| compound | case | method | remark | mean energy of the third-lowest minority-spin Mo d level in the conduction band (above the valence band edge) [eV] | bottom of the third-lowest minority-spin Mo d level in the conduction band (above the valence band edge) [eV] | top of the third-lowest minority-spin Mo d level in the conduction band (above the valence band edge) [eV] | filling of the third-lowest minority-spin Mo d level in the conduction band [%] | share on Mo of the third-lowest minority-spin Mo d level in the conduction band [%] |
|---|---|---|---|---|---|---|---|---|
| Mo-substituted ZnO (P63mc, Zn-site dopant fraction 2.78%, dopant concentration 1.2×10²¹ cm⁻³) | ordered neutral dopants, r2SCAN lattice parameters of the pristine host, site symmetry 3m, spin-orbit coupling neglected | LAK on r2SCAN geometries | not checked against measurements | 4.14 | 3.92 | 4.49 | 0.0 | 57 |